DFT results

We ran rVV10 on a slab cut parallel to the (110) plane of AlCe (about 9 Å thick, with Y for the outermost Ce) and found that its work function is 3.27 eV.
When a gallium substitutional on germanium in IrGe2 (Fm-3m) (1 in 16) is calculated with GGA-PBEsol, the energy of substitution is -0.13 eV.
When GaRhFeRu (F-43m) is calculated with LDA, the calculated band gap is 0.00 eV.
We ran HSE06 on the (11-20) surface of Mg2CdZn2Se5 (R3m) (8.2 Å film) and found that its electron affinity χ is 3.52 eV.
When a neutral C vacancy (next to 3 Ta and 3 Ti) in Ta3Ti2C5 (R-3m) (40-atom cell) is calculated with r²SCAN, the DOS within ~0.4 eV of E_F is 0.277 states/eV per atom.
When Hf substituting for Zr in ZrS2 (P63mc) (1 in 8) is calculated with HSE06+D3(BJ) (remark: doubtful: it includes the strain energy of another functional's geometry), the energy of substitution is -0.06 eV.
When a silver substitutional on platinum in In2Pt3 (P6_3/mmc) (1 in 24) is calculated with r²SCAN, the lattice parameter a is 5.620 angstrom, the c is 13.87 angstrom, the average distance from the impurity site to the 11 nearest atoms is 2.859 angstrom and the relative change in mean atomic volume is 0.427 %.
We ran r²SCAN+rVV10 on the (100) facet of In2AuNi2 (P4/mbm) (10.3 Å film) and found that its work function is 4.32 eV.
When the (001) facet of Pd6Ca2Sb (C2/m) (12.1 Å film) is calculated with PET-MAD-S 1.6 (machine-learned potential), the specific surface energy is 1.09 J/m².
We ran N12-SX on the (010) facet of Si (P2_1/m) (7.7 Å film, hydrogen-capped) and found that its calculated band gap is 2.80 eV. Measurements on bulk Si (phase not stated) find a band gap of 1.12 eV (indirect, intrinsic).
We ran revPBE0 on a bromine substitutional on tellurium in K2RbTeH (P4/mmm) (1 in 8) and found that its calculated widest band gap in the vicinity of the Fermi level is 2.375 eV, its calculated gap between the highest occupied and lowest unoccupied levels is 1.451 eV, its net spin magnetic moment per cell is 1 μB and its maximum atom-resolved spin moment is 0.012 μB.
We ran SevenNet-0 (machine-learned potential) on an antimony substitutional on selenium (site 2 of 4) in Zn2Hg5Se7 (P1) (1 in 14) and found that its energy of substitution is 0.69 eV.